First-principles data

Calculations on an O atom (bonded to 1 In, 1 Ga and 1 Zn; 3.38 Å from the defect) at an O vacancy (charge 0; the missing O was bonded to 1 In and 2 Ga; nearest metals Ga at 1.9 Å, In at 2.2 Å, Ga at 3.0 Å, In at 3.0 Å and Zn at 3.5 Å) in non-crystalline InGaZnO4 with r2SCAN meta-GGA (remark: not checked against measurements; a learned potential made the glass; includes a lasting rearrangement of the glass; with the core hole its sign may differ) yield an initial-state contribution to the O 1s binding energy shift from the average over O atoms in the defect-free film of -0.20 eV and an initial-state O 1s core-level shift (CLS) from the same atom's binding energy in the pristine structure of 0.05 eV.